First-principles data

Ba2MgAu (P4/mmm, no. 123), (110)-oriented surface, 8.5 Å thick film / DFT (PBEsol) / vacuum work function 2.50 eV
NbVSi (Pnma, no. 62), (001)-oriented surface, 11.8 Å thick film / DFT (r2SCAN) / vacuum work function 4.19 eV
VCu2 (P6/mmm, no. 191), (10-10)-oriented surface, 10.7 Å thick film / hybrid DFT (HSE06) / vacuum work function 5.06 eV
ZrNb2C2, (100) slab, thickness: approx. 10 Å, indexing: ordered cell / DFT (r2SCAN) / vacuum work function 3.39 eV
ZrTiTe3 (P21/m, no. 11), (010)-oriented surface, 5.7 Å thick film / vdW-DF3-opt2 / vacuum work function 4.81 eV
AgAl3 (P4/nmm, no. 129), (100)-oriented surface, 10.1 Å thick film / hybrid DFT (HSE06) / vacuum work function 4.17 eV
InAl2C (P63/mmc, no. 194), (10-10)-oriented surface, 10.8 Å thick film / hybrid DFT (HSE06) / vacuum work function 3.76 eV
Ta2WMo2 (Fmm2, no. 42), (010)-oriented surface, 6.8 Å thick film / hybrid DFT (HSE06) / vacuum work function 4.86 eV
In3Ga3SSe5, Ge substituting for Ga (next to 1 In, 2 S and 1 Se) in a sheet, 1 in 9 / DFT (LDA) (remark: doubtful) / vacuum work function 4.86 eV
Pt4Au (I4/m, no. 87), (101)-oriented surface, 10.0 Å thick film / DFT (PBEsol) / vacuum work function 5.32 eV
Sc5Sb4S (I4/mmm), (110) surface, 8.6 Å film / r2SCAN+SOC / vacuum work function 3.92 eV
ScZrRuFe (F-43m, no. 216), (110)-oriented surface, 11.1 Å thick film / HSE03 (remark: doubtful) / vacuum work function 4.03 eV
Sr2Pd2Bi3, (100) slab, thickness t ≈ 11 Å (ordered-cell indices), P substitution at the outermost Bi sites / DFT (LDA) / vacuum work function 2.81 eV
TaCu2Zn3 (P4/mmm), (110) surface, 4.0 Å film / DFT (PBEsol) / vacuum work function 4.40 eV
MgRuO4 (P2/c, no. 13), (001)-oriented surface, 5.0 Å thick film / BEEF-vdW / vacuum work function 5.95 eV
L21 YPd2Sn, (110)-oriented surface, 7.1 Å thick film / r2SCAN+SOC / vacuum work function 3.61 eV
PdNi2Au3Sn6 (P-3m1, no. 164), (10-10)-oriented surface, 10.7 Å thick film / hybrid DFT (HSE06) / vacuum work function 4.41 eV
Ag5Al (P-62m, no. 189), (10-10)-oriented surface, 12.8 Å thick film / DFT (PBEsol) / vacuum work function 4.36 eV
BaNiSn2 (R-3m, no. 166), (11-20)-oriented surface, 8.7 Å thick film / hybrid DFT (HSE06) / vacuum work function 3.40 eV
FePtNi2 (I4/mmm, no. 139), (100)-oriented surface, 3.6 Å thick film / DFT (PBEsol) / vacuum work function 5.01 eV
CaRhSn2, (001) film, about 15 Å thick, with Ga for the outermost Sn / DFT (r2SCAN) / vacuum work function 4.07 eV
V4InGaC2 (P-6m2, no. 187), (11-20)-oriented surface, 4.4 Å thick film / DFT (r2SCAN) / vacuum work function 4.21 eV
NaPoSe2 (I41/amd), (101) surface, 10.7 Å film / DFT (r2SCAN) / vacuum work function 3.95 eV
Fe2Co2Ni (R3m, no. 160), (11-20)-oriented surface, 3.7 Å thick film / hybrid DFT (HSE06) (remark: doubtful) / vacuum work function 3.88 eV